Q: What does rev-vdW-DF2 with spin-orbit coupling give for monolayer BN on a polar monolayer of CuBiP2Se6 (√7×√7 on 1×1 cells, rotated by 19°, the polar layer strained to fit, as the polar layer's dipole switches from away from BN to toward it) (remark: not checked against measurements)?
A: The change in the mean on-site electrostatic potential of BN referenced to that of the polar layer is 0.298 V.